Calculated properties

| Crystal | Symmetry | Method | Formation energy [eV/atom] |
|---|---|---|---|
| Sn7SSe5Te | R3m | PET-OMAD-S (machine-learned potential) | -0.4 |
| SnHf3 | Pm-3n, cubic | rSCAN | -0.2 |